{"formula": "monoclinic F3GeK", "sg": "P21/m", "xc": "r²SCAN", "V_zz(K) [10²¹ V/m²]": 1.28, "K quadrupolar asymmetry parameter η_Q": 0.69, "³⁹K pure quadrupole resonance frequency [MHz]": 1.01, "³⁹K quadrupolar coupling constant [MHz]": 1.87}